Simulation summary

- orthorhombic Cu1 F6 Sr2 (Cmce), start: HSE06: DFT (HSE06) Eg (HSE06 starting point for G₀W₀) 5.55 eV
- monoclinic potassium superoxide (KO2) (C2/c): DFT (r2SCAN) formation energy -0.89 eV per atom [observed: KO2 (I4/mmm): formation enthalpy = -284.93 kJ/mol (298 K)]
- tetragonal B3 Cr5 (I4/mcm): DFT-PBEsol mass density 6.80 g/cm^3, ΔE vs. competing phases -4 meV atom⁻¹, DOS at the Fermi level 0.75 per eV per atom
- triclinic Ge3 In4 O12 (P-1): r2SCAN+rVV10 average volume per atom 11.2 Å3/atom
- Au2Bi (Fd-3m), (211) surface: DFT (r2SCAN) work function Φ 4.44 eV
- tetragonal Al1 In3 N4 (I-42m): DFT (r2SCAN) B0 156 GPa
- rhombohedral Al1 Si1 Te1 (R-3m): DD-r2SCANH with spin-orbit coupling theoretical VBM–CBM gap 1.84 eV
- tetragonal O6 Sc2 Sr3 (I4/mmm): diffusion Monte Carlo on cohesion (with LDA's fixed nodes) cohesive energy E_coh from diffusion quantum Monte Carlo 6.00 eV per atom
- MgSnP2 (I-42d): DD-RSH-CAM with spin-orbit coupling theoretical DD-RSH-CAM minimum direct gap minus fundamental gap 0.00 eV
- triclinic K2ZnCr4O14·2H2O (P-1): r2SCAN+rVV10 formation energy -1.73 eV per atom
- Ti2GaC MAX phase: the RPA on the bulk modulus (on r2SCAN's orbitals) bulk modulus in the random-phase approximation 148 GPa
- orthorhombic Ca3 O7 V2 (Cmc2_1): hybrid DFT (HSE06) formation energy -2.91 eV per atom
- Ag2BeSiTe4 (I-4): DFT (r2SCAN) B0 50 GPa
- Er2Zn(SeO4)2(TeO3)2 (P-1): r2SCAN+U (remark: 4f moments left out) net spin moment 0.00 Bohr magnetons per atom
- tetragonal Al5 Hf1 Ni2 (I4/mmm): DFT (r2SCAN) shear modulus G 95 GPa, modulus of elasticity in tension 230 GPa
- tetragonal Cu4 Mn1 Se4 (I-42m): DFT (r2SCAN) maximum on-site magnetic moment 3.76 μB, magnetic polarization J 0.21 T, magnitude of the spin polarization at the Fermi level 51 %, energy change from FM to the most stable non-FM ordering 21 meV per magnetic atom
- tetragonal Au2 In1 Rh1 (P4/mmm): r2SCAN, Reuss's bound at 300 K r2SCAN Reuss-averaged bulk modulus at room temperature 150.3 GPa
- CrVO4-type vanadium(III) phosphate (Cmcm): DFT (HSE06) Eg (HSE06 starting point for G₀W₀) 3.19 eV
- tetragonal Cu2 Ti1 Zr3 (P4mm): the RPA on formation and cohesion (on r2SCAN's orbitals) (remark: from hcp Zr and hcp Ti) ACFDT-RPA formation energy -0.12 eV per atom
- MgSnN2 (Pna21): DD-r2SCANH with spin-orbit coupling bandgap difference (lowest direct − fundamental, DD-r2SCANH) 0.00 eV
- orthorhombic Pt1 Y3 (Pnma): DFT (r2SCAN) average volume per atom 28.0 Å3/atom
- orthorhombic Hg2 S3 Zn1 (Cmc2_1): DFT (r2SCAN) shear modulus G 20 GPa, modulus of elasticity in tension 55 GPa
- orthorhombic Cu1 Ge1 Si3 Zr2 (Cmcm), (111) slab: DFT (r2SCAN) work function Φ 4.19 eV
- rhombohedral aluminum carbide (R-3m): r2SCANh formation energy -0.24 eV per atom [observed: formation enthalpy = -209 kJ/mol (298 K)]